DFT results

HfIn (P4/mmm) by r²SCAN -> heat of formation -0.26 eV/atom
C13H14N2O (P-1) by r2SCAN+rVV10 -> heat of formation -0.12 eV/atom
V4Mn2Fe3 (P-3m1) by r²SCAN -> heat of formation -0.13 eV/atom
C16H8F4N2 (C2/c) by r2SCAN+rVV10 -> heat of formation -0.22 eV/atom
CaLa2ThN4 (I4/mmm) by r²SCAN -> heat of formation -1.57 eV/atom
CaRu2B6 (Immm) by r²SCAN -> heat of formation -0.35 eV/atom
Au10Ga2Bi (P-1) by r²SCAN -> heat of formation 0.00 eV/atom
V12SnGe3 (Pmmm) by r²SCAN -> heat of formation -0.30 eV/atom
IrInGa2 (Cmcm) by r²SCAN -> heat of formation -0.35 eV/atom
Y2FeCuC (P4/mmm) by r²SCAN -> heat of formation -0.27 eV/atom
Pd12Au3Sb (P4/mmm) by r²SCAN -> heat of formation -0.15 eV/atom
PdSnSb (P21/c) by r²SCAN -> heat of formation -0.35 eV/atom
LiSi2B (P42/nmc) by r²SCAN -> heat of formation -0.16 eV/atom
Rh3VS4 (P-43m) by r²SCAN -> heat of formation -0.62 eV/atom
TlAg2CeBr6 (R3) by r2SCAN+U -> heat of formation -1.25 eV/atom
Ag4TeS4 (I4/m) by r²SCAN -> heat of formation -0.01 eV/atom
Ba4Nb25O40 (P2/m) by r²SCAN -> heat of formation -2.69 eV/atom
Na2Tl3GaI6 (C2/m) by r2SCAN+rVV10 -> heat of formation -0.88 eV/atom
Li2CeYTe4 (P2/m) by r2SCAN+rVV10 -> heat of formation -1.52 eV/atom
usovite-type Ba2CaCuFe2F14 by r2SCAN+U -> heat of formation -3.28 eV/atom
Sc3RhInGa2Ge2 (Amm2) by r²SCAN -> heat of formation -0.79 eV/atom
Rb2CuCl3F (Amm2) by r2SCAN+rVV10 -> heat of formation -1.87 eV/atom
YCu3P2 (C2/m) by r²SCAN -> heat of formation -0.64 eV/atom
V4Ga3Al2 (C2/m) by r²SCAN -> heat of formation -0.25 eV/atom
CsPbBr2Cl (Cmcm) by r2SCAN+rVV10 -> heat of formation -1.59 eV/atom
CaLa2Ag3 (P4/mmm) by r²SCAN -> heat of formation -0.27 eV/atom
LaB2O4Br (P-1) by r²SCAN -> heat of formation -2.88 eV/atom
C8H2N10O9 (Fdd2) by r2SCAN+rVV10 -> heat of formation 0.05 eV/atom
Ru2PdZn9 (P4/mmm) by r²SCAN -> heat of formation -0.22 eV/atom
Mn3OF5 (P2/m) by r2SCAN+U -> heat of formation -2.72 eV/atom
C3H4F3NO (P21/c) by r2SCAN+rVV10 -> heat of formation -0.90 eV/atom
FeAsSe (Pmn21) by r²SCAN -> heat of formation -0.23 eV/atom